We ran DFT-r2SCAN on BaIn2GaSn (space group Imm2) and found that its absorptive part ε2 of the interband dielectric function averaged from 800 to 2500 nm is 27.

When MoNi2Si2 (space group P4/mbm, no. 127) is calculated with DFT-r2SCAN, the absorptive part ε2 of the interband dielectric function averaged from 800 to 2500 nm is 27.

We ran DFT-r2SCAN on Hf2WPd (space group P4/mmm, no. 123) and found that its absorptive part ε2 of the interband dielectric function averaged from 800 to 2500 nm is 34.

We ran DFT-r2SCAN on Y2PtAuAl4 (space group Amm2, no. 38) and found that its absorptive part ε2 of the interband dielectric function averaged from 800 to 2500 nm is 21.

We ran DFT-r2SCAN on BaRu2Ga9 (space group P6/mmm) and found that its absorptive part ε2 of the interband dielectric function averaged from 800 to 2500 nm is 19.

We ran DFT-r2SCAN on MnCo2 (space group Cmcm) and found that its absorptive part ε2 of the interband dielectric function averaged from 800 to 2500 nm is 29.

When ordered YMg0.75Zn0.25 (space group P4/mmm, no. 123) is calculated with DFT-r2SCAN, the absorptive part ε2 of the interband dielectric function averaged from 800 to 2500 nm is 25.

We ran DFT-r2SCAN on Pd9PtAl2 (space group P4/mmm) and found that its absorptive part ε2 of the interband dielectric function averaged from 800 to 2500 nm is 61.

We ran DFT-r2SCAN on HfZr2NiCu2In3 (space group Amm2, no. 38) and found that its absorptive part ε2 of the interband dielectric function averaged from 800 to 2500 nm is 34.

We ran DFT-r2SCAN on Zr2Ti3Si4 (space group P2_1/c, no. 14) and found that its absorptive part ε2 of the interband dielectric function averaged from 800 to 2500 nm is 29.

We ran r²SCAN+rVV10 on La2YP2 (space group P4/mbm, no. 127) and found that its absorptive part ε2 of the interband dielectric function averaged from 800 to 2500 nm is 17.

We ran DFT-r2SCAN on WPt6Ag (space group P4/mmm) and found that its absorptive part ε2 of the interband dielectric function averaged from 800 to 2500 nm is 59.

When MoRh4Pt3 (space group I4/mmm, no. 139) is calculated with DFT-r2SCAN, the absorptive part ε2 of the interband dielectric function averaged from 800 to 2500 nm is 106.

We ran DFT-r2SCAN on Ru3Ir (space group Pmmn, no. 59) and found that its absorptive part ε2 of the interband dielectric function averaged from 800 to 2500 nm is 39.

We ran DFT-r2SCAN on Hf5P6 (space group C2/m, no. 12) and found that its absorptive part ε2 of the interband dielectric function averaged from 800 to 2500 nm is 12.

When Mg4Pt2InGa (space group P-6m2, no. 187) is calculated with DFT-r2SCAN, the absorptive part ε2 of the interband dielectric function averaged from 800 to 2500 nm is 18.